Calculated properties

At the G0W0@ωB97X-D3(BJ)//ωB97X-D3(BJ) level, gaseous HfCl3(NEt2) (name: trichloro(diethylamido)hafnium) (remark: not checked against measurements) shows a BE of occupied level 13 (levels counted from the highest, degeneracies grouped) of 16.6 eV, a BE of occupied level 14 (levels counted from the highest, degeneracies grouped) of 17.0 eV, a BE of occupied level 15 (levels counted from the highest, degeneracies grouped) of 19.4 eV, a BE of occupied level 16 (levels counted from the highest, degeneracies grouped) of 21.5 eV, a BE of occupied level 17 (levels counted from the highest, degeneracies grouped) of 23.4 eV and a BE of occupied level 18 (levels counted from the highest, degeneracies grouped) of 24.4 eV.
According to G0W0@ωB97X-D3(BJ)//ωB97X-D3(BJ), gaseous TeF5 (name: tellurium pentafluoride) (remark: not checked against measurements) has a BE of occupied level 13 (levels counted from the highest, degeneracies grouped) of 37.8 eV and a BE of occupied level 14 (levels counted from the highest, degeneracies grouped) of 39.2 eV.